MACE-MPA-0 (machine-learned potential) predicts that the trigonal MgHf₂Ni₄Al (101̄0) surface (P3̄m1, no. 164) (d_slab = 10.7 Å) has a surface energy of 2.2 J/m2.
HSE06 predicts that Sr substituting for La in Na2LaBiTe4 (P2/m) (1 in 4) has a calculated gap between filled and empty levels of 0.000 eV.
HISS predicts that cubic TbB₁₂ (terbium dodecaboride) (Fm3̄m, no. 225) (remark: doubtful: the run may have ended in a false, metastable or unconverged electronic or spin state) has a net magnetic moment of 0.5 μB/atom.
r²SCAN+rVV10+SOC gives the orthorhombic Au₂ZnAl₂ (010) surface (Pmmn, no. 59) (d_slab = 10.8 Å) a work function of 4.7 eV.
r²SCAN+SOC gives orthorhombic Pd₅PtGe₃ (Amm2, no. 38) a density of states within about 0.4 eV of the Fermi level of 0.233 states/eV per atom and an energy of mixing from Pt2Ge and Pd2Ge in the P-62m structure of -22.92 meV/atom.
PBEsol gives trigonal Ce₂O₂S (P3̄m1, no. 164) (remark: doubtful) a density of states within about 0.2 eV of the Fermi level of 2.107 states/eV per atom.
HSE12s gives a film, in (101̄0) orientation, of Ca₂Pd₄InSn (~8 Å thick, outermost Ca replaced by Sr) a calculated band gap of 0.0 eV.
HSE06 predicts that boron substituting for zinc (site 2 of 2) in Cd1 Hg3 S6 Zn2 (P3m1) (sublattice concentration 1/6) (remark: doubtful: it includes the strain energy of another functional's geometry) has a substitution energy of 3.6 eV.
PBEsol predicts that europium replacing lanthanum (Eu_{La}) in rhombohedral lanthanum gallate (doped with 12.5% europium) has a lattice constant a of 5.517 Å, a lattice constant c of 13.24 Å, a mean distance from the doped site to its 3 nearest neighbours of 2.345 Å and a change in volume per atom of -0.441 %.
LDA gives the (010) surface of monoclinic ScOF (P21/c) (5.1 Å film) a calculated smallest direct gap of 2.701 eV.
MACE-MPA-0 (machine-learned potential) gives In3Au2P5 (C2/m) a bulk modulus of 73 GPa.
r2SCAN predicts that sulfur replacing fluorine (S_{F}) in cubic Rb₂CaZnF₆ (Fm3̄m, no. 225) (1-in-24 replacement) has a net spin moment of the cell of 1 μB and a largest spin moment on one atom of 0.566 μB.
HSE06 predicts that the (110) surface of La3PdZn (C2/m) (10.4 Å film) has a density of states within about 0.2 eV of the Fermi level of 0.697 states/eV per atom.
PBEsol predicts that monoclinic Cu₄Zn₂Si₂S₆TeSe (Pm, no. 6) has a volume of 19 Å³/atom.
LDA predicts that tetragonal TiCoNiAl₅ (I4mm, no. 107) (remark: doubtful: it includes the strain energy of another functional's geometry) has an energy of mixing from TiNi2Al5 and TiCo2Al5 in the I4/mmm structure of -0.876 meV/atom.
GAM gives the monoclinic CuGe₂P₃ (010) surface (Cc, no. 9) (d_slab = 17.0 Å) a calculated band gap of 0.0 eV. As measured, bulk CuGe2P3 (phase not stated) has a band gap of 0.9 eV (298 K).